Simulation summary

CaZn3Al [I4mm] | DFT (r2SCAN) | electrons per atom (filled shells, Zn 3d) 10 | band centre from the Fermi level (filled shells, Zn 3d) -7.45 eV | electrons per atom (filled shells, Al 3p) 3.4 | band centre from the Fermi level (filled shells, Al 3p) -2.41 eV
C22H24N4O4Zn [P-1] | r²SCAN+rVV10 | electrons per atom (filled shells, C 2p) 2.7 | band centre from the valence band top (filled shells, C 2p) -5.34 eV | electrons per atom (filled shells, O 2p) 4.7 | band centre from the valence band top (filled shells, O 2p) -3.65 eV
BaSbF7 [P21/c] | DFT (r2SCAN) | electrons per atom (filled shells, Ba 5p) 5.9 | band centre from the valence band top (filled shells, Ba 5p) -9.54 eV | electrons per atom (filled shells, Sb 5s) 0.6 | band centre from the valence band top (filled shells, Sb 5s) -8.80 eV | electrons per atom (filled shells, Sb 5p) 0.8 | band centre from the valence band top (filled shells, Sb 5p) -5.78 eV
C3H8CaNO7P [P21] | r²SCAN+rVV10 | electrons per atom (filled shells, C 2p) 2.4 | band centre from the valence band top (filled shells, C 2p) -5.31 eV | electrons per atom (filled shells, P 3p) 1.1 | band centre from the valence band top (filled shells, P 3p) -4.47 eV | electrons per atom (filled shells, O 2p) 5.0 | band centre from the valence band top (filled shells, O 2p) -2.61 eV
Sc5Cu2Ga5 [C2/m] | DFT (r2SCAN) | electrons per atom (filled shells, Ga 4p) 2.7 | band centre from the Fermi level (filled shells, Ga 4p) -2.42 eV
Ba3TiSn2O9 [P-3m1] | DFT (r2SCAN) | electrons per atom (filled shells, Sn 5p) 0.9 | band centre from the valence band top (filled shells, Sn 5p) -3.88 eV | electrons per atom (filled shells, O 2p) 5.2 | band centre from the valence band top (filled shells, O 2p) -1.79 eV
Zr2AuB2 [Cmmm] | DFT (r2SCAN) | electrons per atom (filled shells, Zr 4d) 3.0 | band centre from the Fermi level (filled shells, Zr 4d) -2.59 eV | electrons per atom (filled shells, Au 5d) 9.5 | band centre from the Fermi level (filled shells, Au 5d) -4.97 eV | electrons per atom (filled shells, B 2p) 2.6 | band centre from the Fermi level (filled shells, B 2p) -3.84 eV
TlCrI4 [C2/c] | r²SCAN+U+rVV10 | electrons per atom (filled shells, Tl 6s) 2.0 | band centre from the valence band top (filled shells, Tl 6s) -4.33 eV | electrons per atom (filled shells, Tl 6p) 0.9 | electrons per atom (filled shells, Cr 3d) 4.7 | band centre from the valence band top (filled shells, Cr 3d) -2.59 eV | electrons per atom (filled shells, I 5p) 5.3